tetragonal Zr$_3$Ca$_4$O$_{10}$ in I4/mmm, No. 139; HSE06 hybrid DFT; density 4.135 g/cm³; mean distance to the nearest neighbour 2.159 Å; lattice constant a 4.103 Å; lattice constant c 28.33 Å; mean distance from the Ca site to its first shell of neighbours 2.827 Å
CdHg2ZnS4 in P1; HSE06 hybrid DFT; theoretical band gap 1.4 eV
rhombohedral GdBaS$_2$ in R$\bar{3}$m, No. 166; PET-OMat-S (machine-learned potential); shear modulus (Hill average) 34.55 GPa; Young's modulus (Hill average) 86.15 GPa; elastic constant C11 97.42 GPa; elastic constant C12 26.70 GPa; elastic constant C13 42.56 GPa; elastic constant C33 92.92 GPa
rhombohedral BiHgNaCs in R3m, No. 160; PET-OMat-S (machine-learned potential); energy of formation -0.3 eV per atom